bare rutile SnO2(110), ordered monolayer of the amine C12H27N (R-NH2 → RNH2*, R = dodecyl), 2.33 molecules per nm², 1 per cell by BEEF-vdW on rev-vdW-DF2 geometries (remark: this kind of calculation missed its lab check; sensitive to the slab's thickness; such changes were mostly too negative) -> coating-induced work function change Δφ from the vacuum level shift under flat-band conditions -2.20 eV
a-In-Ga-O (cation ratio In:Ga = 2:1), O atom (bonded to 3 In; 2.56 Å from the defect) at an O vacancy holding one H (charge +1; as H on metal; the missing O was bonded to 4 In; nearest metals In at 2.0 Å, In at 2.2 Å, In at 2.3 Å, In at 2.6 Å and In at 3.6 Å) by DFT (r2SCAN) (remark: such values missed their lab check; a learned potential made the glass) -> ¹⁷O QCC (C_Q) 5.57 MHz, quadrupolar asymmetry parameter ηQ 0.37
m-HfO2(-111) fluorinated to 18.3 F per nm², reaction Hf(Me2amd)2* + 2 F* → Hf vacancy + HfF2(Me2amd)2(g) (Me2amd = N,N'-dimethylacetamidinate) at a top Hf atom (originally bonded to 6 F; already out on the surface, 6.3 Å from its lattice site), 1.31 nm² supercell with the surface rebuilt by RPBE//r2SCAN+rVV10 (remark: not checked against measurements; includes a rearrangement of the surface; the surface has many rebuilt forms, and lower ones may exist; the surface is metastable, as it has a lower form) -> desorption energy (E_des) of the etch product 0.66 eV
amorphous Al2O3 with a surface OH density of 7.2 nm⁻², N atom (bonded to 2 C and Hf, and to Al of the surface) of intact adsorbed Hf(NEtMe)4, at a coverage of 0.45/nm² by PBEsol ΔSCF on r2SCAN+rVV10 geometries (remark: its lab check passed, but had no case like this; one small patch, and a learned potential made the glass; the surface is metastable, as it has a lower form; at best metastable, as a reacted form is lower) -> N 1s BE (vs. E_vac of the adsorbate-free surface, one-point calibration to experiment) 403.43 eV
3C-silicon carbide, silver at the silicon position (AgSi), lowest-energy configuration for each charge state by hybrid DFT (HSE06) (remark: not checked against measurements) -> Fermi level above EV at which the stable charge state changes between +1 and 0, for a hydrostatic volume change of -1.5% 0.414 eV, Fermi level above EV at which the stable charge state changes between +1 and 0, for a hydrostatic volume change of +1.5% 0.388 eV, ε(+1/0) − E_VBM at -2% (001) biaxial strain, lowest-energy orientation 0.397 eV, ε(+1/0) − E_VBM at +2% (001) biaxial strain, lowest-energy orientation 0.286 eV, thermodynamic transition level (+1/0) relative to the valence band maximum, uniaxial stress along [110] giving -1% strain, energetically preferred orientation 0.374 eV, thermodynamic transition level (+1/0) relative to the valence band maximum, uniaxial stress along [110] giving +1% strain, energetically preferred orientation 0.379 eV
a-InGaZnO (In:Ga:Zn = 3:2:1), Ga atom (bonded to 4 O; 3.27 Å from the defect) at an O vacancy (charge +2; the missing O was bonded to 4 In; nearest metals In at 2.4 Å, In at 2.4 Å, In at 2.6 Å, In at 2.7 Å and Ga at 3.3 Å) by DFT (r2SCAN) (remark: not checked against measurements; a learned potential made the glass; includes a lasting rearrangement of the glass; without the cell's charged background, about 0.2 eV higher per unit of positive charge; with the core hole its sign may differ) -> initial-state contribution to the Ga 1s binding energy shift from the average over Ga atoms in the defect-free film 0.35 eV, Ga 1s BE shift (initial state only, same atom, defective minus pristine) 0.01 eV
wurtzite gallium nitride (space group P63mc), vacancy–oxygen complex (VGa–ON), overall spin moment 1 μB when the defect charge is -1, 0 μB when it is -2 by hybrid DFT (HSE06) -> transition level ε(-2/-1) measured from the VBM 1.84 eV, transition level ε(-2/-1) measured down from the CBM 1.38 eV
wurtzite ZnO (space group P63mc), Ag on Zn's site next to a vacancy of Zn, net spin 0 μB at charge -1 and 1 μB at charge -2 by hybrid DFT (HSE06) (remark: such barriers missed their lab check, and real ones can be far lower) -> classical barrier for electron capture at charge state -1 (configuration-coordinate diagram) 0.16 eV, Marcus barrier height for electron trapping at the defect with charge -1 0.19 eV, ΔEb for hole capture, q = -2 (classical, from potential energy curves along the configuration coordinate) 0.21 eV, Marcus activation energy for hole capture by the defect in charge state -2 0.13 eV
pseudomorphic Al0.25Ga0.75N layer on a GaN(0001) substrate, N atom (bonded to 4 Ga at 1.89 to 1.99 Å; 3.2 Å from the defect's centre; 1.6 Å into the GaN from the interface at the Ga face (0001) of GaN) at an N vacancy with added H (charge +2; 1.4 Å into the GaN from the interface at the Ga face (0001) of GaN) in a stack by r2SCAN ΔSCF on HSE06 geometries (remark: atoms' shifts narrowly missed their lab check; one small model of the interface; the alloy is an ordered stand-in; the passivant doesn't stay bonded at the defect) -> N 1s core-level shift relative to the same atom in the defect-free structure 0.85 eV
cyclo[CH2CHCHCHCHCH] adsorbed on Ru(10-15) precovered with 11.8 O per nm², 1.35 nm² cell by rev-vdW-DF2 (remark: this method missed its lab check on clean surfaces; an adsorbed state may be short-lived; the search may have missed a lower arrangement of the layer) -> E_form using CH4 gas and H2 gas as references 5.93 eV, change in adsorbate binding energy from the clean surface (positive = weakened, negative = strengthened) 2.20 eV
Al(iPr-amd)Cl2 adsorbed on Al/Cu-terminated η2-CuAl(001) (axes b < c < a), iPr-amd: N,N'-diisopropylacetamidinate by RPBE//rev-vdW-DF2 (remark: the same calculation in rev-vdW-DF2 missed its lab check) -> E_ads (negative if bound) 0.27 eV, reaction energy of formation from solid aluminum and the gases CH4, NH3, HCl and H2 5.22 eV
a-InGaZnO (In:Ga:Zn = 1:4:1), O atom (neighbours Ga at 1.83 Å (which has 5 O), Ga at 1.85 Å (5 O), In at 2.35 Å (7 O)), pristine structure from quench run 5, 1 eV line broadening, absolute energy scale set by the measured peak of ZnO by r2SCAN with half a core hole (remark: not checked against measurements; a learned potential made the glass) -> O K-edge XANES peak height (absolute cross section, peak 1 of 5) 0.83 Mb, O K-edge XAS intensity at the top of peak 2 of 5 (as a cross section) 0.99 Mb, σ_abs at the 3rd of 5 O K-edge peaks 1.07 Mb, σ_abs at the 4th of 5 O K-edge maxima 1.00 Mb, σ_abs at the 5th of 5 O K-edge maxima 0.44 Mb